Crystal; Space group; Case; Functional; Remark; Result
a-In2O3; -; 108 O atoms, defect-free, quenched sample 1; r²SCAN; "such values missed their lab check; a learned potential made the glass"; "mean size of the quadrupole coupling C_Q of ¹⁷O (over all) 3.07 MHz; mean size of the quadrupole coupling C_Q of ¹⁷O (over the 36 bonded to 3 metals) 4.32 MHz; mean size of the quadrupole coupling C_Q of ¹⁷O (over the 72 bonded to 4 metals) 2.44 MHz"
In2O3 (Ia-3) with Nb on 3.12% of the In sites (9.5×10²⁰ cm⁻³); -; periodic array of neutral dopants, site beside 6 O, at the undoped r2SCAN lattice, site symmetry 2, no spin-orbit coupling; LAK on r²SCAN geometries; "the same calculation in HSE06 missed its lab check; another form is close in energy, and other methods may prefer it; the mass is rough, as the band is strongly mixed"; "optical effective mass of the electrons 0.692 m_e; unscreened plasma energy 1.95 eV"
amorphous Al2O3 with 7.2 OH per nm²; -; "Mo(CO)6 adsorbed on a full inhibitor layer of benzotriazole (bound by benzotriazole + OH* → C6H4N3* + H2O; 3.6 per nm²), less one molecule per cell,, 1.11 nm² cell, gas at 10 Pa"; transition-state theory on optB88-vdW//r²SCAN+rVV10; "not checked against measurements; one patch of a glass that a learned potential made; the slab has a lower form; with estimated vibrations"; log10 of the equilibrium fractional coverage by the intact molecule, ignoring reactions (250 °C) -4.7
HfO2; #14; baddeleyite structure, axes a < b < c, β = 100°, in biaxial tension in (100), equal strains in the plane, free along its normal; r²SCAN; -; biaxial modulus (at small strain) 439 GPa
W at the Σ3 (112)[1-10] symmetric tilt grain boundary in fcc Rh; -; substituting for Rh 1.4 Å from the boundary plane, one solute atom per 0.71 nm²; r²SCAN; this method missed its lab check; segregation energy from a substitutional site in bulk Rh (negative if bound) 0.07 eV
bare a-InGaZnO4; -; Si atom (bonded to 3 Cl, and to O of the surface) of intact adsorbed SiHCl3, coverage 0.86 per nm²; HSE06 ΔSCF on r²SCAN+rVV10 geometries; "its lab check passed, but had no case like this; one small patch, and a learned potential made the glass; partly dissociated, with a bond stretched by over 18%; at best metastable, as a reacted form is lower"; core-level Si 2p3/2 binding energy (from the vacuum level of the adsorbate-free surface, calibrated to one measured line) 109.41 eV
diamond cubic Si; -; Sb on a lattice site (SbSi), charge +1, no free-carrier scattering, 1e20 defects/cm³; r²SCAN + T-matrix and Boltzmann transport; this method missed its lab check on dopants that give free carriers; "lattice thermal conductivity at 300 K (with only the defect's mass change) 75.3 W/(m K); lattice thermal conductivity at 300 K (with only the defect's force-constant change) 151 W/(m K)"
gas-phase reaction RuBr3 + NH3 → RuBr2(NH2) + HBr; -; -; transition-state theory on r²SCAN-D4//PBE0-D3(BJ); "not checked against measurements; the saddle lies below the separated products; a ground state's spin is unsure; the products need a change of spin; the barrier from the reactants' complex may be much higher"; "log10 of the rate per molecule in s⁻¹ under 100 Pa of the co-reactant (200 °C) -3.7; log10 of the rate per molecule in s⁻¹ under 100 Pa of the co-reactant (300 °C) -2.5; log10 of the rate per molecule in s⁻¹ under 100 Pa of the co-reactant (400 °C) -1.6"